Calculated properties

* MnZnS2 (P3m1), (11-20) facet, 3.8 Å slab: r2SCAN meta-GGA (remark: not the ground state) net magnetic moment μ 1.2 μB per atom